Computed values

## bare bixbyite Y2O3(111), surface Y atom (bonded to 5 O, and to C of the adsorbate; 0.9 Å below the adsorbate-free surface's top heavy atom) beside reacted SiMe3Cl (split into C3H9Si (on O and Y) and Cl (on Y)), coverage 0.52 per nm²
HSE06 ΔSCF on r²SCAN+rVV10 geometries results
remark: its lab check passed, but had no case like this; its calibration, in a metal, may not carry over; other products may be lower; less sure for a transition metal in a compound
core-level Y 3d5/2 binding energy (from the vacuum level of the adsorbate-free surface, calibrated to one measured line): 161.29 eV